DFT (PBEsol) predicts that ordered Cd0.75Zn0.25S (Cm, monoclinic) (+1.2% [100] uniaxial strain) has a mean electron effective mass of 0.13 electron masses.
DFT (PBE) predicts that ZrSnHf2Si4O16 (Immm, orthorhombic) ((001) plane strained biaxially by -2.4%) has a mean electron effective mass of 0.64 electron masses.
DFT (PBE) gives β-TaNO (P21/c, monoclinic) a mean electron effective mass of 0.84 electron masses.
PBEsol+D3(BJ) gives ordered GaSe0.5S0.5 (P63mc, hexagonal) ((0001) plane strained biaxially by -1.5%) (remark: doubtful) a mean electron effective mass of 0.48 electron masses.
DFT (LDA) predicts that ordered MgS0.6Se0.2Te0.2 (Imm2, orthorhombic) has a mean electron effective mass of 0.21 electron masses.
r²SCAN+rVV10 gives Cd3SeTe2 (Imm2, orthorhombic) ((010) plane strained biaxially by -1.5%) a mean electron effective mass of 0.09 electron masses.
rSCAN predicts that ordered W0.25Mo0.75Te2 (P-6m2, hexagonal) has a mean electron effective mass of 0.49 electron masses.
DFT (PBEsol) gives titanium(IV) oxide (Pnma, orthorhombic) a mean electron effective mass of 2.17 electron masses. When TiO2 (anatase, I41/amd) is measured, the electron mass is 1 m_e (single crystal).
DFT (LDA) predicts that MgIr2O4 (Fd-3m, cubic) has a mean electron effective mass of 0.53 electron masses.
DFT (r2SCAN) predicts that Cu3TeS3Cl (R3m, rhombohedral) ((11-20) plane strained biaxially by +1%) (remark: doubtful) has a mean electron effective mass of 0.69 electron masses.
GFN1-xTB (tight binding) gives ZrSi4GeN8 (I-4, tetragonal) ((001) plane strained biaxially by -0.8%) a mean electron effective mass of 3.70 electron masses.
DFT (LDA) gives defect chalcopyrite cadmium gallium telluride (I-4, tetragonal) a mean electron effective mass of 0.09 electron masses.
DFT (PBEsol) predicts that Lu2Si2O7 (C2/m) (+1% biaxial strain in the (010) plane) has a mean electron effective mass of 0.45 electron masses.
GLLB-SC gives GeSSe (Pc, monoclinic) a mean electron effective mass of 0.70 electron masses.
rev-vdW-DF2 gives ordered GeS0.25Se0.75 (Pm, monoclinic) (under 4 GPa) a mean electron effective mass of 0.17 electron masses.
DFT (LDA) predicts that B1 lithium chloride ((001) plane strained biaxially by -1%) has a mean electron effective mass of 0.47 electron masses.
DFT (PBEsol) predicts that Ba3HfTi2O9 (Amm2, orthorhombic) (uniaxial [001] strain of +2.4%, laterally clamped) has a mean electron effective mass of 0.83 electron masses.
DFT (LDA) predicts that ZnSnSeTe (R3m, rhombohedral) (remark: doubtful: the gap is so narrow that the bands may be inverted) has a mean electron effective mass of 0.10 electron masses.
DFT (PBEsol) predicts that MgCd5Se3Te3 (P3m1, trigonal) (-0.5% [0001] uniaxial strain) has a mean electron effective mass of 0.06 electron masses.
r²SCAN+D3(BJ) predicts that Sr2ScTaO6 (C2/c, monoclinic) has a mean electron effective mass of 0.69 electron masses.
SCAN gives magnesium germanium nitride (P3m1, trigonal) a mean electron effective mass of 0.12 electron masses.
DFT (LDA) predicts that ordered Cd0.5Zn0.5Se (P-4m2, tetragonal) ((001) plane strained biaxially by +2%) has a mean electron effective mass of 0.05 electron masses.
DFT (r2SCAN) predicts that ordered PbHf0.5Ti0.5O3 (P4/mmm, tetragonal) (remark: doubtful) has a mean electron effective mass of 0.81 electron masses.
DFT (r2SCAN) predicts that ordered PbZr0.5Hf0.5O3 (Pmm2, orthorhombic) has a mean electron effective mass of 0.33 electron masses.
DFT (PBEsol) gives Mg2SSe (Cm) a mean electron effective mass of 0.22 electron masses.
r²SCAN+rVV10 predicts that Ag6GeCrS8 (Pm, monoclinic) (remark: doubtful: the gap is so narrow that the bands may be inverted) has a mean electron effective mass of 1.19 electron masses.
DFT (LDA) predicts that a 2D form of cadmium diiodide has a mean electron effective mass of 0.42 electron masses.
DFT (PBEsol) predicts that ordered LaI1.5Br1.5 (P-6, hexagonal) has a mean electron effective mass of 1.79 electron masses.
DFT (r2SCAN) predicts that CdNiSi2O6 (C2/c, monoclinic) has a mean electron effective mass of 0.42 electron masses.
DFT (PBEsol) gives Li4SrN2 (I41/amd, tetragonal) (-1.5% biaxial strain in (001), no Poisson relaxation) a mean electron effective mass of 0.28 electron masses.
DFT (PBEsol) gives a 2D form of ordered In0.5Ga0.5S (same cell size and shape as InGaSe2) a mean electron effective mass of 0.20 electron masses.
TPSS predicts that KLaTi2O6 (P4/mmm) (remark: doubtful) has a mean electron effective mass of 0.61 electron masses.